First-principles data

crystal, case, theory, remark, result
T-phase (P42/nmc) ZrO2 (101) film with 6 layers of metal ions and vacuum on both sides, "indexed on a 3.6 × 3.6 × 5.2 Å cell, bare, doped with 1 Ta for Zr and 1 N for O per 45 Å² cell, dopants in the middle layers", r2SCAN on r2SCAN+rVV10 geometries, not checked against measurements, "incorporation energy of Ta from monoclinic TaON, with monoclinic ZrO2 as by-product 0.628 eV per Ta; magnitude of the change in the vacuum-level step ΔE_vac due to doping 0.10 eV"
a free-standing (100) film of 6 cation layers cut from polar orthorhombic (Pca21) HfO2, "polar axis c, 1×2 cell, bare, doped with 1 Ta for Hf and 1 N for O per 51 Å² cell, dopants in the outermost cation layer", one-shot HSE06 on r2SCAN+rVV10 orbitals and geometries, not checked against measurements, "incorporation energy of Ta from monoclinic TaON, with monoclinic HfO2 as by-product -0.180 eV per Ta"
a free-standing (101) film of 6 cation layers cut from tetragonal (P42/nmc) Hf0.5Zr0.5O2, "indexed on a 3.6 × 3.6 × 5.2 Å cell, Hf and Zr in alternate planes, bare, doped with 1 Ta for Hf and 1 N for O per 45 Å² cell, dopants in the outermost cation layer", LDA on r2SCAN+rVV10 geometries, not checked against measurements; the doped film is only metastable, "incorporation energy of Ta from monoclinic TaON, with monoclinic HfO2 as by-product 0.285 eV per Ta; ΔE_vac(doped) − ΔE_vac(undoped) with ΔE_vac taken as dopant-side face minus far face 0.22 eV"